## ordered SiSe$_{1.5}$S$_{0.5}$ (#5)
PBEsol results
electron effective mass: 0.48 m_e